First-principles data

* initially uncovered monoclinic-phase ZrO2 (-111) facet following adsorption of 5.3 HBr per square nanometre, 1.33 nm² cell: r2SCAN+rVV10 (remark: a rebuilt layer, which a real surface needn't reach) mean Bader charge of added H bonded to 1 O 0.62 e, r(H-O), average bond length for added H atoms bonded to 1 O 0.981 Å